DFT results

Compound & Symmetry & System & Method & Remark & Result \\
\hline
tetragonal YSc2Al & P4/mmm & - & r²SCAN & - & cell parameter a 4.542 Å; lattice constant c 4.574 Å \\
In2S3 & Pbam & Se substituting for S (site 2 of 3), 1 in 24 & r2SCAN+D3(BJ) & - & cell parameter a 9.585 Å; unit-cell edge length b 13.22 Å; lattice constant c 3.803 Å; mean dopant–neighbour distance over the 3 closest atoms 2.640 Å; atomic volume change ΔΩ/Ω0 0.660 % \\
AgInSn & R3m & - & HSE06 & - & density of states within about 0.2 eV of the Fermi energy 0.385 states/eV per atom; ⟨vF⟩ 10.37 10⁵ m/s \\
tetragonal Mg4ZnIn5 & P4/mmm & - & LDA & doubtful & density of states within about 0.2 eV of the Fermi energy 0.365 states/eV per atom \\
tetragonal ScAlN2 & P4mm & neutral Al on the Sc site (Al_Sc) (site 1 of 3), 48-site supercell, all Δμ = 0 relative to the elemental phases & HSE06 & doubtful: it includes the strain energy of another functional's geometry & energy of formation 1.24 eV \\
trigonal HgPo & P3_121 & Cd on the Hg site (Cd_Hg), with 8.33% cadmium & HSE06 & - & cell parameter a 4.769 Å; lattice constant c 10.50 Å; mean dopant–neighbour distance over the 4 closest atoms 2.977 Å; atomic volume change ΔΩ/Ω0 -0.067 % \\
CdSn3Se4 & R-3m & neutral Cd-on-Sn antisite (site 2 of 2), 32-atom cell, from the pure elements & HSE06 & doubtful: it includes the strain energy of another functional's geometry & energy of formation -0.35 eV \\
tetragonal NiAl2O4 & I4_1/amd & Rh on the Ni site (Rh_Ni), substituted fraction x = 1/4 & PBEsol & doubtful & ΔE_sub 2.46 eV \\